| Crystal | Space group | Method | N(E) within ~0.2 eV of E_F [states/eV per atom] | Average electron speed at the Fermi level [10⁵ m/s] | G_H [GPa] | VRH-averaged elastic modulus E [GPa] | C11 [GPa] | C12 [GPa] |
|---|---|---|---|---|---|---|---|---|
| HgTi3 | Pm-3m | LDA | 1.190 | 2.315 | 55.77 | 147.6 | 191.0 | 113.6 |